{"compound": "Ca2SnO4", "space_group": "Pbam", "system": "+3% biaxial strain in the (001) plane", "method": "hybrid DFT (HSE06)", "calculated bandgap energy [eV]": 4.40, "measured": "unstrained Ca2SnO4 (Pbam): band gap 5.05 eV"}
{"compound": "Zn2CdS3", "space_group": "Cmc21, no. 36", "method": "DFT (r2SCAN)", "calculated bandgap energy [eV]": 2.27}
{"compound": "La5BiSe4", "space_group": "I4/m, no. 87", "method": "hybrid DFT (HSE06)", "calculated bandgap energy [eV]": 0.00}
{"compound": "FeCuSi", "space_group": "Cmcm, no. 63", "method": "HISS", "calculated bandgap energy [eV]": 0.00}
{"compound": "Ba2HfO4", "space_group": "I4/mmm, no. 139", "system": "-1% isotropic strain within the (110) plane", "method": "HSE06@PBE", "calculated bandgap energy [eV]": 4.98}
{"compound": "Mn4Fe2GaSn", "space_group": "Pmmm", "method": "DFT (LDA)", "calculated bandgap energy [eV]": 0.00}
{"compound": "YAgSSe", "space_group": "P21, no. 4", "system": "external pressure of 2 GPa", "method": "optB88-vdW", "calculated bandgap energy [eV]": 1.10}
{"compound": "LiYO2", "space_group": "P4/nmm, no. 129", "method": "HSE06+D3", "calculated bandgap energy [eV]": 2.94}
{"compound": "Mg3HgZn4Se8", "space_group": "P3m1, no. 156", "method": "M05-2X", "calculated bandgap energy [eV]": 4.05}
{"compound": "LiNaSO4", "space_group": "I-4, no. 82", "method": "DFT-PBEsol", "calculated bandgap energy [eV]": 5.57}
{"compound": "Cs4RbAgO2Se", "space_group": "P4/mmm", "method": "DFT (r2SCAN)", "calculated bandgap energy [eV]": 1.45}
{"compound": "HfWSe4", "space_group": "P2/m, no. 10", "method": "DFT (r2SCAN)", "calculated bandgap energy [eV]": 0.00}
{"compound": "C4H12I4N2", "space_group": "P-1, no. 2", "system": "external pressure of 1.5 GPa", "method": "GLLB-SC", "calculated bandgap energy [eV]": 3.13}
{"compound": "C5H4N2O3S2", "space_group": "P-1, no. 2", "system": "external pressure of 2 GPa", "method": "HSEsol", "calculated bandgap energy [eV]": 2.94}
{"compound": "TiFe4Ir", "space_group": "F-43m", "system": "spins up-up-down-down", "method": "DFT (r2SCAN)", "calculated bandgap energy [eV]": 0.00}
{"compound": "Sr2NiO3Br", "space_group": "P4/nmm, no. 129", "method": "DFT-PBEsol", "calculated bandgap energy [eV]": 0.00}
{"compound": "Hf2Ti2SnS10", "space_group": "C2/m", "system": "+1.6% biaxial strain in the (100) plane", "method": "r2SCAN+D3(BJ)", "calculated bandgap energy [eV]": 0.70}
{"compound": "CaBSbO5", "space_group": "P3121, no. 152", "method": "optB88-vdW", "calculated bandgap energy [eV]": 1.53}
{"compound": "cubic GeTiO3", "method": "HSEsol", "calculated bandgap energy [eV]": 3.10}
{"compound": "In4SeS", "space_group": "R-3m, no. 166", "method": "AM05", "calculated bandgap energy [eV]": 0.00}
{"compound": "Hf2ZrTiO8", "space_group": "C2/m", "method": "CAM-B3LYP", "calculated bandgap energy [eV]": 7.27}
{"compound": "Hf3Te4", "space_group": "C2/m, no. 12", "system": "external pressure of 4.5 GPa", "method": "DFT (r2SCAN)", "calculated bandgap energy [eV]": 0.00}
{"compound": "PdCu5", "space_group": "P-62m", "method": "HISS", "calculated bandgap energy [eV]": 0.00}
{"compound": "Hg2Zn5S4Se3", "space_group": "R3m", "method": "hybrid DFT (HSE06)", "calculated bandgap energy [eV]": 0.86}
{"compound": "HfPt2S2Se4", "space_group": "P3m1, no. 156", "method": "HSEsol", "calculated bandgap energy [eV]": 0.70}
{"compound": "BiAs2Te3", "space_group": "P-3m1, no. 164", "system": "shear strain of +1.2% between the [1-100] and [0001] directions", "method": "PBEsol+D3(BJ)", "calculated bandgap energy [eV]": 0.00}
{"compound": "Ti3NbCu2", "space_group": "P4/mmm, no. 123", "system": "+1.2% isotropic strain within the (100) plane", "method": "DFT-PBEsol", "calculated bandgap energy [eV]": 0.00}
{"compound": "CoNi3Al4", "space_group": "Pmmm, no. 47", "system": "+2% isotropic strain within the (100) plane", "method": "DFT (LDA)", "calculated bandgap energy [eV]": 0.00}
{"compound": "MgBeZn3Se5", "space_group": "Imm2, no. 44", "method": "hybrid DFT (HSE06)", "calculated bandgap energy [eV]": 2.90}
{"compound": "Sn2GeSeTe2", "space_group": "P3m1, no. 156", "method": "hybrid DFT (HSE06)", "calculated bandgap energy [eV]": 0.55}
{"compound": "Cd3HgS4", "space_group": "R3m, no. 160", "system": "+1% isotropic strain within the (11-20) plane", "method": "hybrid DFT (HSE06)", "calculated bandgap energy [eV]": 1.41}
{"compound": "ZrSnS2Se2", "space_group": "P3m1", "method": "r2SCAN+D3(BJ)", "calculated bandgap energy [eV]": 0.87}